First-principles data

Task: estimate the r2SCAN result for Sr2CaBN3 (P4/mmm).
Answer: high-frequency dielectric constant 5.04, lowest optical phonon frequency ω_opt(Γ) 56 cm^-1, wavenumber of the highest vibrational mode at the Brillouin zone center with TO–LO splitting 1753 cm^-1 and frequency of the softest polar mode 56 cm^-1

Task: estimate the r2SCAN result for Cd2Sb2O7 (Fd-3m).
Answer: high-frequency dielectric constant 4.23, lowest optical phonon frequency ω_opt(Γ) 79 cm^-1 and wavenumber of the highest vibrational mode at the Brillouin zone center with TO–LO splitting 831 cm^-1

Task: estimate the r2SCAN result for ZnBaGeSe4 (Ama2).
Answer: high-frequency dielectric constant 5.50, lowest optical phonon frequency ω_opt(Γ) 33 cm^-1, wavenumber of the highest vibrational mode at the Brillouin zone center with TO–LO splitting 303 cm^-1 and mean infrared-active phonon frequency 103 cm^-1

Q: What does r2SCAN give for weberite Sr2Sb2O7?
A: The high-frequency dielectric constant is 3.70, the lowest optical phonon frequency ω_opt(Γ) is 60 cm^-1, the wavenumber of the highest vibrational mode at the Brillouin zone center with TO–LO splitting is 776 cm^-1 and the mean infrared-active phonon frequency is 133 cm^-1.

Q: What does r2SCANh give for SrZr2O5 (Pnma)?
A: The high-frequency dielectric constant is 3.70, the lowest optical phonon frequency ω_opt(Γ) is 63 cm^-1 and the wavenumber of the highest vibrational mode at the Brillouin zone center with TO–LO splitting is 802 cm^-1.

Task: estimate the r2SCAN result for CdSiN2 (I-42d).
Answer: high-frequency dielectric constant 5.35, lowest optical phonon frequency ω_opt(Γ) 126 cm^-1 and wavenumber of the highest vibrational mode at the Brillouin zone center with TO–LO splitting 1004 cm^-1

Q: What does r2SCANh give for BaI2O6 (C2/c)?
A: The high-frequency dielectric constant is 3.13, the lowest optical phonon frequency ω_opt(Γ) is 48 cm^-1 and the wavenumber of the highest vibrational mode at the Brillouin zone center with TO–LO splitting is 844 cm^-1.

Task: estimate the r2SCANh result for chalcopyrite SnBeAs2 (I-42d).
Answer: high-frequency dielectric constant 10.68, lowest optical phonon frequency ω_opt(Γ) 86 cm^-1 and wavenumber of the highest vibrational mode at the Brillouin zone center with TO–LO splitting 531 cm^-1

Task: estimate the r2SCAN result for Nb2Sr4O9 (P-3c1).
Answer: high-frequency dielectric constant 3.72, lowest optical phonon frequency ω_opt(Γ) 57 cm^-1 and wavenumber of the highest vibrational mode at the Brillouin zone center with TO–LO splitting 743 cm^-1

Q: What does r2SCANh give for MoNb2O8 (P1)?
A: The high-frequency dielectric constant is 4.57, the lowest optical phonon frequency ω_opt(Γ) is 62 cm^-1 and the wavenumber of the highest vibrational mode at the Brillouin zone center with TO–LO splitting is 1020 cm^-1.

Q: What does r2SCAN give for SrLu2O4 (Pnma)?
A: The high-frequency dielectric constant is 3.93, the lowest optical phonon frequency ω_opt(Γ) is 57 cm^-1 and the wavenumber of the highest vibrational mode at the Brillouin zone center with TO–LO splitting is 618 cm^-1.